When the reaction Ge-Se + HF → Ge-F + H-Se of one molecule with one Ge-Se bond in a-GeSe (with the molecule sitting beside a single 2.4 Å bond picked because its product lies low, unreacted, with 4 Se on the attacked Ge and 2 Ge on the leaving Se at 94° to the bond) is calculated with r2SCAN+rVV10 (remark: a learned potential made the glass), the net atomic charge on the attacked Ge (Bader) is 0.98 e, the Bader charge of the leaving selenium is -0.45 e, the QTAIM charge of the molecule's F atom is -0.82 e and the Bader charge on the transferred H atom is 0.69 e.